crystal, system, theory, remark, lowest harmonic normal-mode frequency within the band [cm⁻¹], position of the band's highest-lying mode in the harmonic approximation [cm⁻¹], harmonic frequency (E ⊥ surface) [cm⁻¹], harmonic wavenumber for an electric field parallel to the surface [cm⁻¹]
(101)-oriented alpha-cristobalite SiO2 with 4.9 Q3 Si-OH surface sites per nm², "band of the O-H stretch of OH bonded to Si (2 modes per cell) at the reacting site after the step O-SiMe3* + WF6 → O-WF5* + SiMe3F (earlier: SiMe3(NMe2) binds at O-H and loses NMe2 as HNMe2), computational cell 1.6 nm² in area", r2SCAN+rVV10, such values missed their lab check in r2SCAN+rVV10; the product may have lower forms, 3806, 3837, 3833, 3807